DFT results

When the elementary step H₂* → 2H* on Mo(110) in the presence of 1.7 (CH₃)₃CN* per nm² (simulation cell of 1.75 nm² in the surface plane) is calculated with r2SCAN+rVV10//rev-vdW-DF2 (remark: the same calculation in rev-vdW-DF2 missed its lab check on clean surfaces' barriers; the clean surface's cell may differ in width), the TS energy shift, covered minus clean surface, gas-referenced is 0.02 eV. We ran r2SCAN+rVV10//rev-vdW-DF2 on the reaction Ir(EtCp)(cod)* → Ir(cyclo[CCH2CH2CHCHCH2CH2CH])(EtCp)* + H* on Ir(111) precovered with 7.4 O per nm² (1.61 nm² cell, cod: 1,5-cyclooctadiene) (remark: the same calculation in rev-vdW-DF2 missed its lab check on clean surfaces' barriers; it binds differently on the clean surface) and found that its TS energy shift, covered minus clean surface, gas-referenced is 0.71 eV. We ran r2SCAN+rVV10//rev-vdW-DF2 on the reaction RhCp(CO)2* + H* → Rh(CO)2* + CpH* on Rh(111) precovered with 5.1 H per nm² (simulation cell of 1.57 nm² in the surface plane) (remark: the same calculation in rev-vdW-DF2 missed its lab check on clean surfaces' barriers; the clean surface's value is doubtful; only an estimate, as no saddle converged; the slab's lower magnetic state isn't used; the clean surface's cell may differ in width) and found that its TS energy shift, covered minus clean surface, gas-referenced is 1.35 eV. When the elementary step H₂* + O* ⟶ OH* + H* on O-precovered Ru(0001) at 11.8 O per nm² (simulation cell of 1.02 nm² in the surface plane) is calculated with r2SCAN+rVV10//rev-vdW-DF2 (remark: the same calculation in rev-vdW-DF2 missed its lab check on clean surfaces' barriers; it binds differently on the clean surface), the TS energy shift, covered minus clean surface, gas-referenced is 1.31 eV. When the reaction Al(C2H5)3* → Al(C2H5)2* + C2H5* on Al/Ni-terminated NiAl(110) precovered with 1.8 (Cp) per nm² (1.64 nm² cell) is calculated with RPBE//rev-vdW-DF2 (remark: only an estimate, as no saddle converged; the clean surface's cell may differ in width), the TS energy shift, covered minus clean surface, gas-referenced is 0.15 eV. When the reaction SiCl4* → SiCl3* + Cl* on Si-terminated C54-TiSi2(111) precovered with 8.8 Si per nm² (1.36 nm² cell) is calculated with rev-vdW-DF2 (remark: this method missed its lab check on clean surfaces' barriers; DFT didn't follow the whole path; it binds differently on the clean surface), the TS energy shift, covered minus clean surface, gas-referenced is 0.02 eV. When the elementary step SiH₃Cl* → SiH₂Cl* + H* on the Si-terminated (111) surface of CoSi₂ at a preadsorbed Si coverage of 16.1 nm⁻² (simulation cell of 1.12 nm² in the surface plane) is calculated with rev-vdW-DF2 (remark: this method missed its lab check on clean surfaces' barriers; DFT didn't follow the whole path; the clean surface's value is doubtful; it binds differently on the clean surface), the TS energy shift, covered minus clean surface, gas-referenced is 0.27 eV. We ran rev-vdW-DF2 on Al(C₂H₅)₃(ads) → Al(C₂H₅)₂(ads) + C₂H₅(ads) on RuAl(100) (Al termination, O precoverage 15.8 nm⁻²) (simulation cell of 1.07 nm² in the surface plane) (remark: this method missed its lab check on clean surfaces' barriers; the surface itself rearranges; may include a further rebuilding of the surface; it binds differently on the clean surface) and found that its TS energy shift, covered minus clean surface, gas-referenced is -0.96 eV. When the elementary step SiH₂Cl₂* → SiH₂Cl* + Cl* on the Si termination of NbSi₂(101̄2) at 5.2 nm⁻² I precoverage (simulation cell of 1.53 nm² in the surface plane) is calculated with r2SCAN+rVV10//rev-vdW-DF2 (remark: the same calculation in rev-vdW-DF2 missed its lab check on clean surfaces' barriers; the surface itself rearranges; it binds differently on the clean surface), the TS energy shift, covered minus clean surface, gas-referenced is 1.47 eV. We ran RPBE//rev-vdW-DF2 on the reaction Cu(hfac)(vtms)* → Cu(hfac)* + vtms* on Al-terminated θ-CuAl2(001) precovered with 15.9 Al per nm² (1.83 nm² cell, hfac: hexafluoroacetylacetonate, vtms: vinyltrimethylsilane, SiC5H12) (remark: the surface itself rearranges; only an estimate, as no saddle converged; the clean surface's value is doubtful; further bonds break past the saddle; it binds differently on the clean surface) and found that its TS energy shift, covered minus clean surface, gas-referenced is -0.08 eV.